Calculated properties

θ-Al₂Cu, Mn_Cu defect, with 25% manganese / MS2 / electronic DOS in a window of about ±0.4 eV centered on the Fermi energy: 0.429 states/eV per atom / spin polarisation of the electronic states near the Fermi level: -9.41 % / cell spin magnetic moment: 2.233 μB / maximum site-projected spin moment: 2.127 μB